Computed values

Zr₄Co₂In₄Sn [P2/m, #10], (101̄) face, In termination above In / r2SCAN meta-GGA / out-of-plane displacement of outer indium atoms (positive away from the slab centre): -0.03 Å
orthorhombic perovskite YGaO₃, (001) face, O termination above 2 O and Y / r2SCAN meta-GGA / out-of-plane displacement of outer oxygen atoms (positive away from the slab centre): -1.41 Å
Ruddlesden-Popper Sr3Fe2O6 [I4/mmm], (103) surface, ending in Sr over 2 O / r2SCAN+U / out-of-plane displacement of outer strontium atoms (positive away from the slab centre): -0.35 Å
C40 tantalum disilicide [P6₄22, #181], (101̄1) face, a half-occupied layer of Si termination above Si / r2SCAN meta-GGA / out-of-plane displacement of outer silicon atoms (positive away from the slab centre): -0.17 Å
CoNi₃Si₈ [Pm3̄m, #221], (100) face, a half-occupied layer of Ni termination above 4 Si / r2SCAN meta-GGA / out-of-plane displacement of outer nickel atoms (positive away from the slab centre): -0.32 Å
Ag₃SnSe₂S₂ [C2, #5], (001) face, a half-occupied layer of Ag termination above Se / r2SCAN+rVV10 / out-of-plane displacement of outer silver atoms (positive away from the slab centre): -1.11 Å
Ca₅Rh₂ [C2/c, #15], (100) face, Ca termination above Rh / r2SCAN meta-GGA / out-of-plane displacement of outer calcium atoms (positive away from the slab centre): -0.06 Å
rock-salt lead polonide, (110) face, PbPo termination above PbPo / r2SCAN+rVV10 / out-of-plane displacement of outer lead atoms (positive away from the slab centre): -0.22 Å / out-of-plane displacement of outer polonium atoms (positive away from the slab centre): 0.22 Å
iron(III) iodate (Fe(IO₃)₃) [P6₃, #173], (101̄0) face, O termination above O, I and O / r2SCAN meta-GGA / out-of-plane displacement of outer oxygen atoms (positive away from the slab centre): 0.49 Å
Ba₄Sn₃O₁₀ [Cmce, #64], (010) face, O termination above Ba and Sn / r2SCAN meta-GGA / out-of-plane displacement of outer oxygen atoms (positive away from the slab centre): -0.04 Å
BiInSe₂ [C2/m, #12], (100) face, a half-occupied layer of Bi termination above a half-occupied layer of Bi and 2 Se / r2SCAN+rVV10 / out-of-plane displacement of outer bismuth atoms (positive away from the slab centre): -0.42 Å
PtAuIn2 [P-3m1], (0001) surface, ending in half a plane of Au over In / r2SCAN meta-GGA / out-of-plane displacement of outer gold atoms (positive away from the slab centre): -0.12 Å
La2MgZn4Ga3 [P-4m2], (112) surface, ending in ZnGa over La2MgZn2Ga / r2SCAN meta-GGA / out-of-plane displacement of outer zinc atoms (positive away from the slab centre): -0.26 Å / out-of-plane displacement of outer gallium atoms (positive away from the slab centre): -0.22 Å
dicalcium nitride (Ca₂N) [R3̄m, #166], (0001) face, Ca termination above N / r2SCAN+rVV10 / out-of-plane displacement of outer calcium atoms (positive away from the slab centre): -0.08 Å
MnFeSi2O6 [C2/c], (110) surface, ending in O over Mn / r2SCAN+U / out-of-plane displacement of outer oxygen atoms (positive away from the slab centre): 0.07 Å
Sr₃MgGe₂ [Ibam, #72], (121) face, Sr termination above Sr and SrMg / r2SCAN meta-GGA / out-of-plane displacement of outer strontium atoms (positive away from the slab centre): -0.80 Å
germanium triphosphide (GeP₃) [R3̄m, #166], (0001) face, Ge termination above 3 P / r2SCAN meta-GGA / out-of-plane displacement of outer germanium atoms (positive away from the slab centre): -0.07 Å
La₂PtO₂ [I4/mmm, #139], (101) face, La termination above O / r2SCAN meta-GGA / out-of-plane displacement of outer lanthanum atoms (positive away from the slab centre): -0.18 Å
Zn₅TeSe₄ [I4̄m2, #119], (100) face, Zn₅TeSe₄ termination above Zn₅TeSe₄ / r2SCAN meta-GGA / out-of-plane displacement of outer tellurium atoms (positive away from the slab centre): 0.34 Å / out-of-plane displacement of outer selenium atoms (positive away from the slab centre): 0.10 Å
M-YTaO4 [C2/c], (010) surface, ending in 2 O over Y / r2SCAN meta-GGA / out-of-plane displacement of outer oxygen atoms (positive away from the slab centre): -0.02 Å
BaV₄O₉ [P2/c, #13], (100) face, a half-occupied layer of Ba termination above O / r2SCAN+U / out-of-plane displacement of outer barium atoms (positive away from the slab centre): -0.52 Å
Sc₁₀Ge₆C [P3̄1m, #162], (101̄0) face, 2 Ge termination above 2 Sc / r2SCAN meta-GGA / out-of-plane displacement of outer germanium atoms (positive away from the slab centre): -0.04 Å
YHfRh2 [P4/mmm], (100) surface, ending in half a plane of Rh over YHf / r2SCAN meta-GGA / out-of-plane displacement of outer rhodium atoms (positive away from the slab centre): -0.39 Å
LiGdCl₄ [I4₁/a, #88], (101) face, Cl termination above Li / r2SCAN meta-GGA / out-of-plane displacement of outer chlorine atoms (positive away from the slab centre): 0.00 Å
Ba₉La₂S₁₂ [C2/m, #12], (101) face, 2 S termination above Ba₉La₂S₈ / r2SCAN+rVV10 / out-of-plane displacement of outer sulfur atoms (positive away from the slab centre): -0.17 Å
Bi₃AuO₆ [P2/m, #10], (110) face, O termination above O and O / r2SCAN meta-GGA / out-of-plane displacement of outer oxygen atoms (positive away from the slab centre): -0.33 Å
yttrium nitrate (Y(NO₃)₃) [P2₁/c, #14], (100) face, O termination above O and N / r2SCAN+rVV10 / out-of-plane displacement of outer oxygen atoms (positive away from the slab centre): -0.02 Å
Sr₃Ge₂N₂ [P2₁/m, #11], (001) face, Sr (out of SrGe) termination above N, Ge (out of SrGe) and Sr / r2SCAN meta-GGA / out-of-plane displacement of outer strontium atoms (positive away from the slab centre): -0.08 Å
AlB2-type scandium diboride, (101̄1) face, B termination above Sc / r2SCAN meta-GGA / out-of-plane displacement of outer boron atoms (positive away from the slab centre): -0.23 Å
Mg2InN [P63/mmc], (10-10) surface, ending in In (out of Mg2In) over 2 Mg (out of Mg2In) and 2 N / r2SCAN meta-GGA / out-of-plane displacement of outer indium atoms (positive away from the slab centre): -0.31 Å
Lu₂Ru₂O₇ [Fd3̄m, #227], (100) face, a half-occupied layer of Lu₂Ru₂ termination above O / r2SCAN meta-GGA / out-of-plane displacement of outer lutetium atoms (positive away from the slab centre): -0.48 Å / out-of-plane displacement of outer ruthenium atoms (positive away from the slab centre): -0.90 Å
La₃Ag₂In₄ [C2/m, #12], (201̄) face, a half-occupied layer of La termination above Ag / r2SCAN meta-GGA / out-of-plane displacement of outer lanthanum atoms (positive away from the slab centre): -0.19 Å